Task: estimate the HSEsol result for the (10-10) surface of Zr3Mn3Ge2Si (P-62m, #189) (film thickness 5.7 Å).
Answer: theoretical VBM–CBM gap 0.0 eV

Task: estimate the DFT (r2SCAN) result for SrPbSe2 (R-3m, #166).
Answer: ΔHf -1.5 eV per atom